formula, space group, case, experiment, theory, remark, result
TaRu3AlZn, "I4/mmm, no. 139", -, -, r2SCAN meta-GGA, doubtful, "energy of mixing ΔE_mix (reference states: TaRu3Al2 and TaRu3Zn2, both in space group P4/mmm) 11.91 meV per atom"
TaPtAl, F-43m, -3.6% uniaxial strain along [110], -, mBEEF, -, E_strain 17.43 meV per atom; applied uniaxial stress (σ > 0 for tension) -8.410 GPa
Ta2Nb3VN6, "P-6m2, no. 187", -, -, PET-OMat-S (machine-learned potential), -, volume per atom 11 Å3/atom
Ti2Ru3Bi2, "R3m, no. 160", -, -, PET-MAD-S 1.6 (machine-learned potential), -, formation enthalpy -0.3 eV atom⁻¹
In3BSbAs3, "Amm2, no. 38", -, -, PET-OMat-S (machine-learned potential), -, lowest zone-center optical phonon frequency (negative if imaginary) 39.18 cm^-1
SnClBr3, "Cc, no. 9", -, -, vdW-DF3-opt2, -, calculated minimum direct band gap 1.573 eV
Zn2SSe, "Cm, no. 8", -, -, HSE06 hybrid DFT, -, formation enthalpy -0.9 eV atom⁻¹
PtSSe, "P3m1, no. 156", -, -, r2SCAN+D3(BJ), without LO-TO splitting, highest optical phonon frequency at Γ 331 cm^-1
BaPbWO6, "P312, no. 149", under 6 GPa, -, HSE06 hybrid DFT, -, calculated minimum direct band gap 2.745 eV
SrMgCd2Zn2, "P-3m1, no. 164", -, -, r2SCAN meta-GGA, -, bulk resistivity at room temperature 14 μΩ cm
AlGaSnI6, "R3, no. 146", "ε_[1-100] = +1%, uniaxial", -, HSE06+D3(BJ), -, calculated minimum direct band gap 2.830 eV; E_strain 0.243 meV per atom; applied uniaxial stress (σ > 0 for tension) 0.195 GPa
Al3P2As, "Imm2, no. 44", +1.6% biaxial strain parallel to (001), -, r2SCAN meta-GGA, -, longest Al–neighbour distance in the first coordination sphere 2.466 Å; strain along the (001) plane normal -1.579 %
MgWCl6, "R-3, no. 148", -, -, r2SCAN meta-GGA, -, formation enthalpy -1.3 eV atom⁻¹
La3Ni2Au, "P4/mmm, no. 123", -, -, GGA-PBEsol, -, volume per atom 23 Å3/atom
Sr2BeN2, "I4/mmm, no. 139", -, -, r2SCAN meta-GGA, -, lowest zone-center optical phonon frequency (negative if imaginary) 109.9 cm^-1; ⟨ε∞⟩ 5.028; isotropically averaged refractive index n(λ → ∞) 2.242
ilmenite-type ZnTiO3, R-3, -, band gap = 3.1 eV, DFT-LDA, -, calculated Eg 3.0 eV